Compound; Case; Method; Remark; log10 k_fwd (s⁻¹) at 200 °C; log10 k_fwd (s⁻¹) at 300 °C; log10 k_fwd (s⁻¹) at 400 °C; log10 kb (s⁻¹ per site, unit coverages) at 300 °C
the reaction H2O* → OH* + H* on Ru(10-15) precovered with 1.2 dmpd per nm²; 1.69 nm² cell, dmpd: 2,4-dimethylpentadienyl; harmonic transition-state theory on RPBE//rev-vdW-DF2; -; 6.2; 7.3; 8.1; 0.5
the reaction CH3C(CH)OH* → CH3C(CH)O* + H* on Ir(100); -; harmonic transition-state theory on optB88-vdW//rev-vdW-DF2; the same calculation in rev-vdW-DF2 missed its lab check on barriers; 10.2; 10.8; 11.2; 3.3